DD-r2SCAN run on Si (silicon), C–C defect pair (C(Si)–C(i)), lowest-energy structure taken separately for each charge (remark: the spin is unsure) finished: relaxation volume ΔV_rel of the 0 charge state = -6.7 Å³, lower bound over defect orientations of the formation energy change per unit tensile biaxial strain in the (001) plane, defect charge 0 = -35 meV/%, upper bound over defect orientations of the formation energy change per unit tensile biaxial strain in the (001) plane, defect charge 0 = 227 meV/%, lowest slope of formation energy vs. tensile strain among defect orientations, uniaxial stress along [110], charge 0 = -17 meV/%, rate of change of the formation energy with uniaxial-stress tensile strain along [110], q = 0, highest value over orientations = 106 meV/%
DD-r2SCAN run on 3C-silicon carbide in F-43m, No. 216, Cl on the C site (Cl(C)), lowest-energy structure taken separately for each charge (remark: not checked against measurements) finished: relaxation volume ΔV_rel of the +1 charge state, Fermi energy at the valence band edge = 10.9 Å³, relaxation volume ΔV_rel of the +1 charge state, Fermi energy at the conduction band edge = 10.6 Å³, formation energy shift per percent of tensile biaxial (001) strain, q = +1, at E_F = E_V = -214 meV/%, formation energy change per unit tensile strain under [110] uniaxial stress, q = +1, E_F at the valence band maximum = -114 meV/%
DFT (r2SCAN) run on orthorhombic TiSi2 (titanium disilicide) in Fddd, No. 70, B interstitial defect (B(i)), energetically preferred site, B with 4 Si and 2 Ti neighbors (remark: rough, from a coarse k-mesh) finished: Ω_rel = 4.4 Å³
DFT (r2SCAN) run on Nb (niobium), Ga substitutional (Ga(Nb)) (remark: the same calculation in PBEsol missed its lab check) finished: Ω_rel = -3.3 Å³, rate of change of formation energy with (110) in-plane biaxial tensile strain = 17 meV/%, strain derivative of the defect formation energy under uniaxial tension along [100] = 11 meV/%